DFT results

[HSE06] Zr4AgZn (space group P4/mmm), (110) surface, 4.6 Å film: theoretical band gap = 0.00 eV
[rVV10] Hf₃TiBr₁₀I₂ (space group Cm, #8): theoretical band gap = 0.00 eV
[HSE06] Pd2Sn4Sb (space group R-3m), (10-11) surface, 7.7 Å film: theoretical band gap = 0.00 eV
[PBEsol] CaTl2I4 (space group C2/m), (100) surface, 19.6 Å film (remark: doubtful: the cells may differ in a second way, such as a distortion that only some of them made, so their differences needn't come from the stated change): theoretical band gap = 2.69 eV
[HSE03] Cu₂Co₈Ni (space group C2/m, #12): theoretical band gap = 0.00 eV
[HSE06] CePtIn (space group P-62m), (10-10) surface, 6.5 Å film: theoretical band gap = 0.00 eV; vs experiment: bulk CePtIn (P-62m): band gap 0 eV (a metal, no gap)
[v2-sregTM] ThSb (space group Pm-3m), (110) surface, 8.1 Å film: theoretical band gap = 0.00 eV
[SCAN] CuHg₂AlSe₄ (space group I4̄, #82) (remark: doubtful: the gap is so narrow that the bands may be crossed or inverted): theoretical band gap = 0.09 eV
[r2SCAN] (100)-oriented Ta₂Co surface (space group I4/mcm, #140), 6.1 Å thick layer: theoretical band gap = 0.00 eV; vs experiment: bulk Ta2Co (C16, I4/mcm): band gap 0 eV (a metal, no gap)
[HSE06] YZn₃, (001)-oriented film, about 10 Å thick, with mercury in place of the outermost zinc: theoretical band gap = 0.00 eV
[HSE06] LuBiO₂ (space group R3̄m, #166): theoretical band gap = 0.00 eV
[SG4] (100)-oriented K₂CuNbS₄ surface (space group Fddd, #70), 6.9 Å thick layer: theoretical band gap = 0.00 eV
[sX-LDA] HfIr₃ (space group Pm3̄m, #221): theoretical band gap = 0.00 eV
[GW (G₀W₀@PBE)] ordered MoS₀.₇₅Te₁.₂₅ (space group Cm, #8): theoretical band gap = 0.78 eV
[HSE06] (010)-oriented Sr₃Mg₂Au₃Sn surface (space group Amm2, #38), 6.7 Å thick layer: theoretical band gap = 0.00 eV
[OFR2] RaCd₂Sb₂ (space group P3̄m1, #164) (remark: doubtful: the gap is so narrow that the bands may be crossed or inverted): theoretical band gap = 0.04 eV